Simulation summary

Task: estimate the r²SCAN+rVV10 result for the etch step (*P)2(*PBr)GaBr → the surface without it + GaBr(g) (GaBr leaving; once the site has reacted with 1 Br2) on clean GaP(110) slab (A = 1.25 nm² per surface cell) (remark: a structure isn't fully relaxed; it's only for a move to another site; its electronic state is in doubt; the saddle may be that of another motion).
Answer: ΔE_ZPE for the activation barrier -0.06 eV

Task: estimate the r²SCAN+rVV10 result for one He atom in amorphous-phase As2Se3 (static geometry at the minimum-energy site of one simulation cell, centre 3.2 Å from the closest atom of the guest-free glass, closest contact He···As = 3.24 Å) (remark: a learned potential made the glass).
Answer: Bader topological charge of He -0.02 e, maximum atomic displacement of the glass 0.11 angstrom and strain energy of the glass network 0.00 eV

Q: What does r²SCAN+rVV10 give for a lone H atom on monolayer h-BN (free-standing) with an SW (5-7-7-5) defect (defect relaxes to a structure with nonequivalent sides, one referred to as upper, at the TS for threading through) (remark: the atom heals the defect)?
A: The total spin magnetic moment is 1 μB.

Q: What does DD-PBE0 on HSE06 geometries give for the Co interstitial (Co_i) in zinc blende GaAs (space group F-43m) (charge +1, spin 1, about Td symmetry, nucleus: As with 4 Ga at 2.41 to 2.46 Å, 4.98 Å from the atom with the most spin, mean of 4 alike)?
A: The ⁷⁵As nuclear quadrupole coupling constant is 30.4 MHz and the atomic spin population (Voronoi partitioning) is 0.000 electrons.

Task: estimate the RPBE + harmonic transition-state theory on rescaled r²SCAN geometries and vibrations result for N migration by the interstitial mechanism in PtAl2 (space group Fm-3m) (remark: not checked against measurements; the lowest interstitial has a host atom off its site, which may take a high barrier to reach; in the undisturbed crystal it would dissolve less, bind to vacancies much more strongly and perhaps move faster).
Answer: log10 diffusivity (m²/s, T = 100 °C) -21.2, log10 diffusivity (m²/s, T = 400 °C) -14.9, log10 diffusivity (m²/s, T = 800 °C) -11.9, activation energy for diffusion from the Arrhenius slope at 400 °C 1.05 eV and log₁₀ of the diffusivity prefactor in m²/s at 400 °C -7.0

Task: estimate the HSE06 ΔSCF on r²SCAN+rVV10 geometries result for a surface Hf atom (bonded to 6 O, and to O of the adsorbate; 1.1 Å below the adsorbate-free surface's top heavy atom) beside the adsorbed product of the step O-HfCl3* + H2O → O-HfCl2(OH)* + HCl (earlier: HfCl4 binds at O-H and loses Cl as HCl) on hydroxylated (001) surface of monoclinic HfO2 with 7.6 bridging OH groups per nm² (coverage 0.95 × 10¹⁴ cm⁻²) (remark: its lab check passed, but had no case like this; its calibration, in a metal, may not carry over; the product may have lower forms; less sure for a transition metal in a compound).
Answer: Hf 4f7/2 binding energy (referenced to the vacuum level of the adsorbate-free surface, calibrated to one measured line) 21.67 eV

Task: estimate the PBEsol on r²SCAN geometries result for Sb on Al's site in OsAl (space group Pm-3m) (rich limits set by the pure elements or spontaneous vacancies, ignoring other compounds) (remark: not checked against measurements).
Answer: dissolution energy of Sb from bulk Sb (Os-rich) 0.96 eV and dissolution energy of Sb from bulk Sb (Al-rich) 1.67 eV

Q: What does r²SCAN+rVV10 give for Sr and Hf co-doped wurtzite GaN (12.5% and 12.5% of cation sites, respectively) (zero stress, single Ga36Sr6Hf6N48 SQS, homogeneous polarization switching via the nonpolar h-BN-like phase) (remark: not checked against measurements)?
A: The ΔE_sw (switching barrier) is 327.8 meV per formula unit, the ΔE between final and initial polarization states, E_final − E_initial, with dopants kept on their original sites is -5.7 meV per formula unit and the P_sp (half the switching charge along c) is 118.5 μC cm⁻².

Q: What does harmonic transition-state theory on rev-vdW-DF2 give for the dissociation of MoOCl4* into MoCl4* and O* on the Si-terminated Mo3Si(110) surface precovered with 8.9 Si atoms/nm² (lateral cell area: 1.35 nm²) (remark: this method missed its lab check on clean surfaces' barriers; the surface itself rearranges; only an estimate, as no saddle converged; may be too fast, as any rise to the separated fragments isn't counted)?
A: The log10 of the reaction probability per incident gas molecule at 300 °C is 0.0.

Task: estimate the rev-vdW-DF2//r²SCAN+rVV10 result for the reaction H(g) + F* → HF(g) (abstraction by a radical) at a surface C atom on otherwise H-covered diamond(001)-2×1 (a neighbouring C bears H, 1.01 nm² cell) (remark: r2SCAN+rVV10 missed its lab check on barriers).
Answer: activation energy from the adsorbed state 0.72 eV, E_TS relative to separated reactants 0.65 eV, E_b,rev referenced to the adsorbed products 1.90 eV and overall kinetic barrier for reaction and desorption (largest cumulative climb between any state and a later one) 0.72 eV

Task: estimate the ωB97X-D3(BJ) result for gaseous Mn(NH2)(CO)3⁻ (doublet, anion of: amidotricarbonylmanganese).
Answer: largest C–Mn–N bond angle 140 °

Q: What does harmonic transition-state theory on optB88-vdW//rev-vdW-DF2 give for MoF5* → MoF4* + F* on Mo(110) precovered with 10.7 CO/nm² (lateral cell area: 1.12 nm²) (remark: the same calculation in rev-vdW-DF2 missed its lab check on clean surfaces' barriers; any barrier to entering the layer is left out; may be too fast, as any rise to the separated fragments isn't counted)?
A: The log10(reaction probability per collision from the gas) at 300 °C, site blocking by the layer ignored is 0.0.

Task: estimate the LAK with a full core hole on r²SCAN geometries result for an O atom (neighbours Zn at 2.00 Å (which has 4 O), In at 2.03 Å (5 O), In at 2.23 Å (6 O), In at 2.39 Å (6 O); 2.11 Å from the defect) at an O vacancy (charge +2; the missing O was bonded to 4 In; nearest metals In at 1.8 Å, In at 2.4 Å, In at 2.9 Å, In at 3.0 Å and Zn at 3.2 Å) in amorphous In-Zn mixed oxide with a molar In-to-Zn ratio of 5:1 (spectral broadening 1 eV, measured ZnO peak used as the energy calibration standard) (remark: not checked against measurements; a learned potential made the glass).
Answer: absolute height of the 1st of 2 peaks in the oxygen K-edge absorption spectrum 0.99 Mb and σ_peak (O K-edge, 2nd of 2 peaks) 0.67 Mb

Task: estimate the r²SCAN+rVV10 result for O2 adsorbed on fluorinated hexagonal La2O3(0001), with 15.0 F per nm² (coverage 0.83 per nm², intact) (remark: one of several forms of this termination; the surface is metastable, as it has a lower form).
Answer: shortest bond from adsorbate O to surface La 3.03 angstrom and largest-magnitude change in O-O bond length on adsorption (signed) -0.001 angstrom

Q: What does HSE give for the Hf–Cu complex (Hf_Si–Cu_i) in alpha-quartz SiO2 (charge +2, spin 1/2, about C1 symmetry, nucleus: O with 2 Si at 1.62 to 1.65 Å, 2.61 Å from the atom with the most spin)?
A: The isotropic hyperfine interaction with the oxygen-17 nucleus is -8.82 MHz, the A_dip(¹⁷O) (A∥ = A_iso + 2A_dip) is -2.34 MHz, the quadrupolar coupling constant χ of oxygen-17 is -4.92 MHz, the nuclear quadrupole coupling asymmetry η is 0.72, the atomic spin population (Voronoi partitioning) is 0.011 electrons and the N_s↑ − N_s↓ in the atom's PAW sphere is 0.001 electrons.

Q: What does r²SCAN give for sp²-bonded amorphous BN with a single Ni interstitial (charge state 0, averaged over the lowest-energy site in each cell) (remark: the glass is a bond-switching model)?
A: The electrons lost by Ni according to Bader charge analysis is 0.39 e and the total magnetic moment is 0.0 μB.

Q: What does r²SCAN ΔSCF on r²SCAN+rVV10 geometries give for an F atom (bonded to C, and to Al of the surface) of intact adsorbed hexafluorobutadiene on amorphous Al2O3 with 7.2 F per nm² (coverage 0.90 per nm²) (remark: not checked against measurements; one small patch, and a learned potential made the glass; the surface is metastable, as it has a lower form)?
A: The F 1s core-electron binding energy shift (ΔCEBE) from F attached to C by a bond of 1.35 Å in gaseous C4F6 is 1.03 eV, the initial-state part of the F 1s shift (relative to F bonded to C in gaseous C4F6, 1.35 Å from its heavy neighbour) is 2.29 eV and the final-state (screening) part of the F 1s shift (relative to F bonded to C in gaseous C4F6, 1.35 Å from its heavy neighbour) is -1.26 eV.

Q: What does DD-r²SCAN give for the P–P complex (P_Ge–P_Ge) in alpha-Ge (N↑ − N↓ equivalent to 0 μB at q = +2 and 1 μB at q = +1) (remark: the pair isn't bound at some charges; such values missed their lab check)?
A: The E_rel (q = +2, from the q = +1 geometry) is 0.40 eV, the S (q = +2, from the q = +1 geometry) is 19, the energy of the effective phonon mode at charge +2, 1D configuration coordinate for the +2/+1 transition is 21 meV and the energy of the effective phonon mode at charge +1, 1D configuration coordinate for the +2/+1 transition is 16 meV.

Q: What does DD-r²SCAN give for the Ca–Fe complex (Ca_Ga–Fe_Ga) in wurtzite GaN (space group P6_3mc) (most favourable atomic arrangement for each defect charge) (remark: not checked against measurements)?
A: The V_rel (q = -1, E_F = VBM) is 12.1 Å³, the relaxation volume for q = -1, E_F at the CBM is 6.1 Å³, the gradient of formation energy against tensile biaxial strain, (001) plane, charge -1, p-type limit (E_F at VBM) is -264 meV/%, the lowest slope of formation energy vs. tensile strain among defect orientations, uniaxial stress along [100], charge -1, Fermi level at the valence band maximum is -90 meV/% and the upper limit over orientations of the formation energy vs. tensile strain slope, uniaxial stress along [100], charge -1, Fermi energy at the valence band edge is -85 meV/%.

Q: What does HSE give for the Ga–In complex (Ga_Si–In_Si) in diamond cubic Si (space group Fd-3m) (N↑ − N↓ equivalent to 0 μB at q = 0 and 1 μB at q = -1) (remark: such values missed their lab check)?
A: The E_rel (q = 0, from the q = -1 geometry) is 0.20 eV, the S (q = 0, from the q = -1 geometry) is 12, the energy of the effective phonon mode at charge 0, 1D configuration coordinate for the 0/-1 transition is 16 meV, the E_rel (q = -1, from the q = 0 geometry) is 0.24 eV, the S (q = -1, from the q = 0 geometry) is 12 and the energy of the effective phonon mode at charge -1, 1D configuration coordinate for the 0/-1 transition is 21 meV.

Q: What does HSE give for a Ge-centred dangling bond with Si₂Ge back-bonds near the SiO2/Si0.5Ge0.5(001) interface with Si0.5Ge0.5 at its own relaxed lattice constant (0.9 Å into the Si0.5Ge0.5 from interface 1, total charge 0, reaction: Ge-H → bare Ge + H in a nearby bond) (remark: one path at one site in one model; this method missed its lab check)?
A: The energy barrier from the initial state to the transition state is 2.19 eV.

Task: estimate the HSE result for a substitutional Nb impurity at the Zn site (Nb_Zn) in zinc blende ZnSe (remark: a charge may not be stable).
Answer: most positive thermodynamically stable charge state 3 e

Q: What does PBE0-D3(BJ)/SMD//B3LYP-D4 give for the aqueous cleavage of the Ge-O bond of GeF3-OSi(OH)3 (a cluster model of a silicate of Ge) by OH⁻ (3 further explicit waters, etchant at 1 mol/L, associative path) (remark: this method missed its lab check; in ωB97M-V/SMD it lies below a neighboring minimum, so is no barrier from that side)?
A: The G_rel of the 2nd TS (2 H transfers, T = 25 °C, zero at isolated reactants) is -69.3 kJ mol⁻¹, the Gibbs energy ΔG of the 2-fold H-transfer transition state TS4 referenced to the separate reactants at 25 °C is -91.6 kJ mol⁻¹ and the Gibbs energy change from the isolated reactants to the fifth transition state (H transfer) at 25 °C is -95.0 kJ mol⁻¹.

Task: estimate the HSE result for the F–P complex (F_O–P_Si) in sinoite (Si2N2O) (charge +1, spin 1/2, about C1 symmetry, nucleus: O with 2 Si at 1.61 to 1.63 Å, 4.11 Å from the atom with the most spin).
Answer: isotropic hyperfine interaction with the oxygen-17 nucleus -3.83 MHz, A_dip(¹⁷O) (A∥ = A_iso + 2A_dip) -1.04 MHz, quadrupolar coupling constant χ of oxygen-17 -5.55 MHz, nuclear quadrupole coupling asymmetry η 0.09, atomic spin population (Voronoi partitioning) 0.006 electrons and PAW-sphere p spin population of the atom 0.004 electrons